{"compound": "4H-carborundum", "system": "interstitial F next to Si-site vanadium, 4H polytype, charge -2, spin 1, on the hexagonal site of Si, about Cs symmetry", "method": "DD-PBE0 on HSE06 geometries", "net spin on all the C atoms [electrons]": 0.01, "net spin on all the F atoms [electrons]": 0.04, "net spin on all the Si atoms [electrons]": 0.14, "net spin on all the V atoms [electrons]": 1.82}
{"compound": "diamond (carbon)", "system": "O–O defect pair (O_C–O_C), charge -1, spin 1/2, about Cs symmetry", "method": "DD-PBE0 on HSE06 geometries", "net spin on all the C atoms [electrons]": 0.88, "net spin on all the O atoms [electrons]": 0.12}
{"compound": "monoclinic ZrO2", "space_group": "P21/c", "system": "C on O's site next to Si on Zr's site, charge +1, spin 1/2, on the O site with 4 Zr at a mean 2.21 Å, about C1 symmetry", "method": "HSE06 hybrid DFT", "remark": "this charge is never the stable one", "net spin on all the C atoms [electrons]": 0.73, "net spin on all the O atoms [electrons]": 0.21, "net spin on all the Si atoms [electrons]": 0.03, "net spin on all the Zr atoms [electrons]": 0.04}
{"compound": "HfZrO4 (hafnium zirconate)", "space_group": "Pc, #7", "system": "Si–C defect pair (Si_Hf–C_O), polar orthorhombic phase, Hf and Zr in alternate (001) planes, charge -1, spin 1/2, on the O site with 2 Hf and 2 Zr at a mean 2.19 Å, about C1 symmetry", "method": "DD-PBE0 on HSE06 geometries", "remark": "this charge is never the stable one", "net spin on all the C atoms [electrons]": 0.70, "net spin on all the Hf atoms [electrons]": 0.04, "net spin on all the O atoms [electrons]": 0.18, "net spin on all the Si atoms [electrons]": 0.00, "net spin on all the Zr atoms [electrons]": 0.07}
{"compound": "α-quartz silicon dioxide", "space_group": "P3_221, #154", "system": "Li–C defect pair (Li_i–C_O), charge 0, spin 1/2, about C1 symmetry", "method": "r²SCAN on HSE06 geometries", "net spin on all the C atoms [electrons]": 0.82, "net spin on all the Li atoms [electrons]": 0.00, "net spin on all the O atoms [electrons]": 0.15, "net spin on all the Si atoms [electrons]": 0.04}
{"compound": "bixbyite indium sesquioxide", "space_group": "Ia-3, #206", "system": "Sn–C defect pair (Sn_In–C_O), charge 0, spin 1/2, on the In site with 6 O at a mean 2.18 Å, about C1 symmetry", "method": "r²SCAN on HSE06 geometries", "net spin on all the C atoms [electrons]": 0.70, "net spin on all the In atoms [electrons]": 0.06, "net spin on all the O atoms [electrons]": 0.24, "net spin on all the Sn atoms [electrons]": 0.00}
{"compound": "orthorhombic Si2N2O (disilicon dinitride oxide)", "space_group": "Cmc2_1, #36", "system": "C–C defect pair (C_N–C_N), charge -1, spin 1/2, about C1 symmetry", "method": "r²SCAN on HSE06 geometries", "net spin on all the C atoms [electrons]": 0.84, "net spin on all the N atoms [electrons]": 0.06, "net spin on all the O atoms [electrons]": 0.05, "net spin on all the Si atoms [electrons]": 0.05}